First-principles data

At the r2SCAN level, Au$_6$PdMg [I4/mmm] (-0.8% biaxial strain in the (001) plane) shows a calculated band-gap energy of 0.00 eV.
At the HSE06 level, Ca2Fe2Cu [Immm] (remark: not the ground state; doubtful: it relaxed to a cell whose proportions differ from the given one's by over 8%) shows a calculated band-gap energy of 0.00 eV.